harmonic transition-state theory on r2SCAN+rVV10//rev-vdW-DF2 gives the dissociation of adsorbed CCHC(C)O into adsorbed CCHCC and O on Ru(10-11) (remark: the same calculation in rev-vdW-DF2 missed its lab check on barriers) a log10 of the forward rate coefficient in s⁻¹ at 200 °C of 0.5, a log10 of the forward rate coefficient in s⁻¹ at 300 °C of 2.6, a log10 of the forward rate coefficient in s⁻¹ at 400 °C of 4.2 and a log10 of the reverse reaction rate per site in s⁻¹ at unit coverages and 300 °C of -2.7.